Computed values

At the DFT (LDA) level, 9R-BaRuO3 shows a reflectance at 58.4 nm by TDDFT of 21.5 %, a reflectance at 30.4 nm by TDDFT of 1.55 %, a depth of absorption at 58.4 nm by TDDFT of 4.1 nm and a depth of absorption at 30.4 nm by TDDFT of 20.0 nm.
According to DFT-r2SCAN, Ru2MnAl (Fm-3m, #225) has a reflectance at 58.4 nm by TDDFT of 15.1 %, a reflectance at 30.4 nm by TDDFT of 0.73 %, a depth of absorption at 58.4 nm by TDDFT of 7.5 nm and a depth of absorption at 30.4 nm by TDDFT of 24.3 nm.
At the DFT (LDA) level, MgV4S8 (F-43m, #216) shows a reflectance at 58.4 nm by TDDFT of 17.0 %, a reflectance at 30.4 nm by TDDFT of 0.09 %, a depth of absorption at 58.4 nm by TDDFT of 12.0 nm and a depth of absorption at 30.4 nm by TDDFT of 67.2 nm.
According to DFT-r2SCAN, Li2Sm2Si3 (Cmcm, #63) has a reflectance at 58.4 nm by TDDFT of 0.50 %, a reflectance at 30.4 nm by TDDFT of 0.75 %, a depth of absorption at 58.4 nm by TDDFT of 63.7 nm, a depth of absorption at 30.4 nm by TDDFT of 34.4 nm and a depth of absorption at 30.4 nm over that at 58.4 nm of 0.54.
At the DFT-r2SCAN level, Al2SiS (I-42d, #122) shows a reflectance at 58.4 nm by TDDFT of 3.8 %, a reflectance at 30.4 nm by TDDFT of 0.15 %, a depth of absorption at 58.4 nm by TDDFT of 52.7 nm and a depth of absorption at 30.4 nm by TDDFT of 339.9 nm.
At the DFT-r2SCAN level, ScIr2B2 (Fddd, #70) shows a reflectance at 58.4 nm by TDDFT of 15.1 %, a reflectance at 30.4 nm by TDDFT of 3.82 %, a depth of absorption at 58.4 nm by TDDFT of 7.7 nm and a depth of absorption at 30.4 nm by TDDFT of 10.0 nm.
At the DFT-r2SCAN level, NaY2RuO6 (P2_1/c, #14) shows a reflectance at 58.4 nm by TDDFT of 6.5 %, a reflectance at 30.4 nm by TDDFT of 2.57 %, a depth of absorption at 58.4 nm by TDDFT of 9.1 nm and a depth of absorption at 30.4 nm by TDDFT of 11.3 nm.
According to DFT (LDA), LiBC4N4 (P-43m) has a reflectance at 58.4 nm by TDDFT of 1.3 %, a reflectance at 30.4 nm by TDDFT of 0.30 %, a depth of absorption at 58.4 nm by TDDFT of 26.2 nm and a depth of absorption at 30.4 nm by TDDFT of 33.1 nm.
At the DFT-r2SCAN level, CaCuSi2 (Cmcm, #63) shows a reflectance at 58.4 nm by TDDFT of 2.2 %, a reflectance at 30.4 nm by TDDFT of 0.91 %, a depth of absorption at 58.4 nm by TDDFT of 36.0 nm, a depth of absorption at 30.4 nm by TDDFT of 24.9 nm and a depth of absorption at 30.4 nm over that at 58.4 nm of 0.69.
According to DFT-r2SCAN, Ca3Al2Si3O12 (Ia-3d, #230) has a reflectance at 58.4 nm by TDDFT of 13.3 %, a reflectance at 30.4 nm by TDDFT of 2.38 %, a depth of absorption at 58.4 nm by TDDFT of 6.6 nm and a depth of absorption at 30.4 nm by TDDFT of 16.1 nm.
According to DFT (LDA), ordered Ge0.125Si0.875 (P-43m, #215) has a reflectance at 58.4 nm by TDDFT of 4.8 %, a reflectance at 30.4 nm by TDDFT of 0.16 %, a depth of absorption at 58.4 nm by TDDFT of 106.9 nm and a depth of absorption at 30.4 nm by TDDFT of 147.7 nm.
At the DFT (LDA) level, DyMgAl (P-62m) shows a reflectance at 58.4 nm by TDDFT of 0.20 %, a reflectance at 30.4 nm by TDDFT of 0.58 %, a depth of absorption at 58.4 nm by TDDFT of 410.0 nm and a depth of absorption at 30.4 nm by TDDFT of 28.4 nm.
At the DFT-r2SCAN level, Al2TcCl6 (Fm-3m, #225) shows a reflectance at 58.4 nm by TDDFT of 7.3 %, a reflectance at 30.4 nm by TDDFT of 0.19 %, a depth of absorption at 58.4 nm by TDDFT of 11.4 nm and a depth of absorption at 30.4 nm by TDDFT of 82.9 nm.
At the DFT-r2SCAN level, KNb4O5F (P4/mmm, #123) shows a reflectance at 58.4 nm by TDDFT of 8.2 %, a reflectance at 30.4 nm by TDDFT of 3.31 %, a depth of absorption at 58.4 nm by TDDFT of 8.3 nm and a depth of absorption at 30.4 nm by TDDFT of 7.5 nm.
At the DFT (LDA) level, Li2La2Si3 (Cmcm, #63) shows a reflectance at 58.4 nm by TDDFT of 2.5 %, a reflectance at 30.4 nm by TDDFT of 0.45 %, a depth of absorption at 58.4 nm by TDDFT of 17.9 nm and a depth of absorption at 30.4 nm by TDDFT of 77.2 nm.